DFT results

Formula  Space group  Theory  Specific heat at constant volume at 298 K [J g⁻¹ K⁻¹]
BaSnTeO6  P-31c  r2SCAN meta-GGA  0.351
Li6Sr3Ta2O11  Pmma  r2SCAN meta-GGA  0.502
Zn3In2Se6  R3  r2SCAN+rVV10  0.291
MgGaAlTeSe3  P1  r2SCAN+rVV10  0.332
BiMgVO5  P21/c  r2SCAN meta-GGA  0.413
CsTbZnSe3  Cmcm  r2SCAN+rVV10  0.244
half-Heusler TiCoAs  -  r2SCAN meta-GGA  0.368
LuNbO4  C2/m  r2SCAN meta-GGA  0.348
FeBr2·4H2O  P21/c  r2SCAN+U+rVV10  0.771
Y2MoO5  Pnma  r2SCAN+U  0.438
Cu2ZnGeSe2S2  Fmm2  r2SCAN meta-GGA  0.379
monocelsian (BaAl2Si2O8)  -  r2SCAN meta-GGA  0.560